{"compound": "Y,W co-doped antipolar orthorhombic Pbca HfO2 with 12.5% Y and 6.25% W on the cation sites", "system": "σ = 0, single SQS configuration, Hf26Y4W2O64", "method": "DFT-LDA", "remark": "not checked against measurements", "energy relative to the polar orthorhombic Pca2_1 phase [meV per formula unit]": -12.0}
{"compound": "La-doped antipolar Pbca HfO2 (La on 12.5% of cation sites, compensating vacancies on 3.12% of O sites) with the dopants filling adjacent cation planes normal to the polar-phase c axis one after another", "system": "σ = 0, Hf28La4O62 supercell", "method": "DFT-LDA", "remark": "not checked against measurements; the polar phase is strongly distorted", "energy relative to the polar orthorhombic Pca2_1 phase [meV per formula unit]": -11.5}
{"compound": "O-deficient, C-doped tetragonal ZrO2 (P42/nmc) with 1.56% C on anion sites and 1.56% compensating vacancies on O sites", "system": "σ = 0, Zr32CO62 supercell", "method": "r²SCAN+rVV10", "remark": "this method missed its lab check", "energy relative to the polar orthorhombic Pca2_1 phase [meV per formula unit]": 2.4}
{"compound": "monoclinic HfO2, space group P21/c, with Ba on 3.12% and Nb on 6.25% of cation sites", "system": "σ = 0, single SQS configuration, Hf29Nb2BaO64", "method": "r2SCAN meta-GGA", "remark": "not checked against measurements", "energy relative to the polar orthorhombic Pca2_1 phase [meV per formula unit]": -50.9}
{"compound": "tetragonal (P42/nmc) HfO2 with Pr on 12.5% of the cation sites and compensating vacancies on 3.12% of the O sites", "system": "stress-free, one quasi-random Hf28Pr4O62 cell", "method": "DFT (PBEsol)", "remark": "the same calculation in r2SCAN+rVV10 missed its lab check; the polar phase is strongly distorted; the tetragonal cell is distorted, and is tetragonal only on average", "energy relative to the polar orthorhombic Pca2_1 phase [meV per formula unit]": -11.1}
{"compound": "ZrO2 in the monoclinic P21/c phase, V substituting on 12.5% of cation sites and N on 6.25% of anion sites", "system": "σ = 0, single SQS configuration, Zr28V4O60N4", "method": "r²SCAN+rVV10", "remark": "not checked against measurements; the polar phase is strongly distorted; a more distorted form of the stress-free polar phase is lower", "energy relative to the polar orthorhombic Pca2_1 phase [meV per formula unit]": -19.2}
{"compound": "tetragonal (P42/nmc) HfO2 with Y on 3.12% of the cation sites and V on 3.12% of the cation sites", "system": "stress-free, one quasi-random Hf30YVO64 cell", "method": "DFT-LDA", "remark": "the same calculation in r2SCAN+rVV10 missed its lab check; the tetragonal cell is distorted, and is tetragonal only on average", "energy relative to the polar orthorhombic Pca2_1 phase [meV per formula unit]": 30.7}
{"compound": "Sr,Mo co-doped antipolar orthorhombic Pbca ZrO2 with 6.25% Sr and 6.25% Mo on the cation sites", "system": "σ = 0, single SQS configuration, Zr28Sr2Mo2O64", "method": "HSE06 on r²SCAN+rVV10 geometries", "remark": "not checked against measurements", "energy relative to the polar orthorhombic Pca2_1 phase [meV per formula unit]": 1.2}